DFT results

RPBE on rescaled PBEsol geometries gives atomic oxygen adsorbed on the (110) surface of nickel monoaluminide (Pm3̄m) (O at the step of the unreconstructed (5 4 1̄) vicinal (step line [11̄1], 10.5 Å terraces, 9.9 Å of step per O), neighbours 1 edge Al, 1 terrace Al and 1 edge Ni) (remark: not checked against measurements) an E − E(most stable terrace site) of -0.27 eV.

RPBE on rescaled PBEsol geometries predicts that adsorbed atomic F on the (110) surface of W (Im-3m) (unreconstructed, with the step along [1-11], on the vicinal (5 4 -1) surface with terraces 11.6 Å wide, one F per 8.2 Å of step, with F in the terrace's middle, bonded to 2 W of the terrace) (remark: not checked against measurements) has an E − E(most stable terrace site) of 0.13 eV.

r²SCAN+rVV10 on rescaled PBEsol geometries gives adsorbed atomic Cl on the (111) surface of Ir (Fm-3m) (unreconstructed, with the B step (close-packed, with a triangular microfacet), on the vicinal (332) surface with terraces 12.5 Å wide, one Cl per 8.1 Å of step, with Cl at the step, bonded to 2 Ir of the step's edge) (remark: not checked against measurements) an E − E(most stable terrace site) of -0.57 eV.

DFT-PBEsol predicts that atomic chlorine adsorbed on the (100) surface of titanium nitride (Fm3̄m) ((501) vicinal without reconstruction, 10.5 Å wide terraces separated by steps running along [010], step-bound Cl with bonds to 1 edge Ti and 1 Ti at the bottom of the step, Cl–Cl spacing 8.4 Å along the step) (remark: not checked against measurements) has an E − E(most stable terrace site) of -0.91 eV.

r²SCAN+rVV10 on rescaled PBEsol geometries gives atomic nitrogen adsorbed on the (111) surface of rhodium (Fm3̄m) (N adsorbed at the close-packed B step (triangular microfacet) of unreconstructed stepped (332) with 12.3 Å wide terraces, coordinated to 1 edge, 1 terrace and 2 step-base Rh, one adsorbate every 8.0 Å along the step) (remark: not checked against measurements; run without spin, though the metal is nearly magnetic) an E − E(most stable terrace site) of 0.24 eV.